First-principles data

r2SCAN+rVV10 gives polar orthorhombic ZrO<sub>2</sub> whose cation sites are 6.25% La and 3.12% Ge, with 1.56% of the O sites vacant to compensate (fully relaxed, one Zr<sub>29</sub>La<sub>2</sub>GeO<sub>63</sub> special quasirandom structure (SQS), single-domain, x_1 along the long axis and x_3 along P, with P referenced to fluorite) (remark: not checked against measurements) a piezoelectric coefficient e<sub>33</sub> of -1.12 C/m2, a piezoelectric coefficient e<sub>31</sub> of -1.00 C/m2, a piezoelectric coefficient e<sub>32</sub> of -1.36 C/m2, a piezoelectric coefficient e<sub>15</sub> of 0.22 C/m2 and a piezoelectric coefficient e<sub>24</sub> of 0.64 C/m2.